{"formula": "the gas-phase reaction SiMe3(OEt) + H2O → SiMe2(OH)(OEt) + CH4", "xc": "ωB97M-V//PBE0-D3(BJ)", "remark": "not checked against measurements; the barrier from the reactants' complex may be much higher", "single-step enthalpy of the transition state relative to separated reactants at 298 K [kJ mol⁻¹]": 178.3, "one-step Gibbs activation energy at 298 K and 1 bar with respect to the free reactants [kJ mol⁻¹]": 225, "one-step Gibbs activation energy at 500 K and 1 bar with respect to the free reactants [kJ mol⁻¹]": 257, "one-step Gibbs activation energy at 700 K and 1 bar with respect to the free reactants [kJ mol⁻¹]": 289}
{"formula": "gas-phase silylation Ti(N(CH3)2)2Cl2 + SiH4 → Ti(N(CH3)2)(SiH3)Cl2 + HN(CH3)2", "xc": "r2SCAN-D4//ωB97X-D3(BJ)", "remark": "not checked against measurements", "enthalpy barrier at 298 K with respect to the free reactants on the singlet potential energy surface [kJ mol⁻¹]": 129.1}